crystal	space group	system	functional	remark	work function [eV]
Cu6Zn5Al	Cmmm	(010) surface, 18.9 Å film	PBEsol	-	4.87
Ag₂In₃ (100) surface	P4/mbm	11.2 Å slab	mBEEF	doubtful	4.24
NiB	I41/amd	(110) surface, 6.2 Å film	PBEsol	-	5.43
Sr₂TaO₄ (100) surface	I4/mmm	4.0 Å slab	PBEsol	-	2.43
MgNi₆Ge₆ (101̄1) surface	P6/mmm	11.4 Å slab	HSE06	-	3.92
Sc₃As₂ (010) surface	Pnma	3.9 Å slab	HSE06	-	3.45
Hf₂TiNbN₄ (112̄0) surface	R3m	7.8 Å slab	HSE06	-	3.31
LuHCl	-	neutral V_Cl in a sheet, simulation box of 24 atoms	r²SCAN+SOC	doubtful	3.82
Sc2NiAs	Amm2	(010) surface, 5.5 Å film	BEEF-vdW	-	3.99
Pt2Cu3	P42/m	(110) surface, 8.2 Å film	optPBE-vdW	-	5.03
LaAu₂GaSn (100) surface	P4/nmm	9.1 Å slab	HSE06	-	4.10
Ta₄CoP (101) surface	P4/mcc	5.7 Å slab	r²SCAN	-	4.15
CaMg₃ (101̄0) surface	P6₃/mmc	11.7 Å slab	r²SCAN	-	2.92
BaAgGaGe2	I-4m2	(100) surface, 9.2 Å film	r²SCAN	-	3.38
MgSc₂Ni (110) surface	P4/mmm	9.0 Å slab	HSE12s	-	3.34
TiPd (110) surface	P4/mmm	15.8 Å slab	r²SCAN	-	4.11
MgScCu₂Ga₂ (112̄0) surface	P3̄m1	10.6 Å slab	LDA	-	4.39
Zr₂NbBi (110) surface	P4/mmm	7.8 Å slab	PBEsol	-	4.10
Ta₂Pd (110) surface	Fmmm	13.8 Å slab	r²SCAN	-	4.24
Hf₂Zr₃N₄ (101̄0) surface	P3̄m1	11.1 Å slab	r²SCAN+SOC	-	3.60
Pt₅Au (110) surface	P4/mmm	3.9 Å slab	HISS	-	5.86
CaVGe₃ (101̄0) surface	P6₃/mmc	21.3 Å slab	HSE06	-	4.05
Sr6RhSb2	-	(10-10) film, about 8 Å thick (on the ordered crystal's own axes), with Na for the outermost Sr	HSE06	doubtful	2.42
HfNb₂Mo (110) surface	P4/mmm	4.6 Å slab	HSE06	-	4.36
HfTiNbN₃ (112̄0) surface	P3m1	6.2 Å slab	r²SCAN	-	3.22
PtPd2Cu	Cmcm	(001) surface, 9.6 Å film	HSE06	-	5.20
LaRhAsO (100) surface	P4/nmm	6.1 Å slab	mBEEF	-	3.69
Mo₃N₂ (101̄1) surface	R3̄m	9.8 Å slab	r²SCAN	-	4.46
Hf₂Au₃ (100) surface	P4/nmm	7.0 Å slab	TM	-	4.05
Pd₂AuZn	-	(110)-cut slab, ca. 9 Å thick, outermost gold exchanged for silver	PBEsol	-	4.81
RhAuCu₂ (110) surface	P4/mmm	3.9 Å slab	TM	-	5.17
CoGaGe (001) surface	P4/nmm	10.9 Å slab	HSE06	doubtful	4.82